the gamma-AlTi (110) surface (12.0 Å film) was studied in GGA-PBE, where its average nearest-neighbor distance equals 2.799 Å, its extent of the slab's atomic coordinates along the surface normal equals 9.932 Å and its smallest interatomic separation equals 2.786 Å.
Within GGA-PBE, ordered AlP$_{0.4}$As$_{0.6}$ (Cm) is found to have a calculated max. energy gap near E$_{F}$ of 1.364 eV and a calculated E$_{LUMO}$ − E$_{HOMO}$ of 1.364 eV.
the CoCu$_{2}$ (110) surface (I4/mmm) (5.2 Å film) was studied in r2SCAN meta-GGA (remark: doubtful: it includes the strain energy of another functional's geometry), where its specific surface energy equals 1.90 J/m².
Ge substituting for Sb in Al3As2Sb (Imm2) (1 in 5) was studied in PBE+D3(BJ) (remark: doubtful: it includes the strain energy of another functional's geometry), where its substitutional energy equals 0.89 eV.
A sheet of α-SnO (P4/nmm) (2 layers) was studied in PBE+D3(BJ), where its average nearest-neighbor distance equals 2.248 Å, its vertical distance between the top and bottom atoms equals 7.158 Å and its mean interlayer d-spacing equals 4.811 Å.
α-AlAsO$_{4}$ was studied in r2SCAN meta-GGA (remark: doubtful), where its direction-averaged hole mass m$_{h}$ (harmonic mean) equals 3.843 m_0.
A neutral antimony vacancy defect (Vac$_{Sb}$) (next to 1 Al and 3 Ga) in ordered Ga$_{0.5}$Al$_{0.5}$Sb (R3m) (28-atom cell, from the pure elements) was studied in GGA-PBE (remark: doubtful), where its defect formation energy equals 2.80 eV.
Within GGA-PBE, the (010) surface of HfVSi4 (Amm2) (7.1 Å film) (remark: doubtful: the gap is so narrow that the bands may be crossed or inverted) is found to have a calculated E$_{g}$ (direct) of 0.018 eV.
the HfRe$_{2}$ (10-10) surface (P6$_{3}$/mmc) (9.0 Å film) was studied in r2SCAN meta-GGA, where its work function equals 4.01 eV.
Within PW91, the ordered Ge$_{0.75}$Si$_{0.25}$ (11-20) surface (P3m1) (5.9 Å film, hydrogen-capped) is found to have an IP of 5.07 eV.
Within MS2, a niobium-on-tantalum substitution (Nb$_{Ta}$) in CNTaZr (R3m) (under +4.5% of biaxial strain in the (0001) plane, 25% Nb) is found to have a density of states within about 0.4 eV of the Fermi energy of 0.339 states/eV per atom.
A sheet of Hf3ZrS5Se3 (Pm) (1 layer) was studied in PBE+D3(BJ), where its electron affinity (EA) equals 5.21 eV.
the As$_{2}$Ni$_{2}$Sr (101) surface (I4/mmm) (11.6 Å film) was studied in rVV10, where its density of states within about 0.2 eV of the Fermi energy equals 0.666 states/eV per atom.
GeMg$_{2}$O$_{6}$Ti (R3) was studied in optB86b-vdW, where its calculated max. energy gap near E$_{F}$ equals 3.121 eV and its calculated E$_{LUMO}$ − E$_{HOMO}$ equals 3.121 eV.
Within r2SCAN meta-GGA, a (110)-oriented slab of InSb (about 9 Å thick) is found to have an electron affinity (EA) of 3.85 eV.
The (11-20) surface of GaAlAsSb (P3m1) (8.4 Å film) was studied in GGA-PBE, where its IP equals 5.02 eV.